First-principles data

r2SCAN+rVV10 predicts that the band of the Si-N stretch of N bonded to two C and Si (mixed with the motion of the slab's own bonds; one mode per cell) at the reacting site after the step Hf(NEtMe)4 → Hf(NEtMe)3* + NEtMe* on adsorbate-free Si(100) with tilted dimers in a p(2×2) arrangement (1.2 nm² supercell) (remark: the product may have lower forms) has a mean bond distance of the stretching bonds of 1.742 Å, a bond-projected interatomic force constant in Cartesian coordinates of 18.8 eV/Å² and a weight of the assigned motion in the band of 40 %.

rev-vdW-DF2 predicts that the band of the symmetric C-H stretch of CH3 bonded to C (2 modes per cell) at the reacting site after the step O-H* + Hf(MeCp)2Me(OMe) → O-Hf(MeCp)2(OMe)* + CH4 on (101) surface of α-cristobalite SiO2 with 4.9 Q³ silanols/nm² (1.6 nm² supercell) (remark: the product may have lower forms) has a mean bond distance of the stretching bonds of 1.103 Å.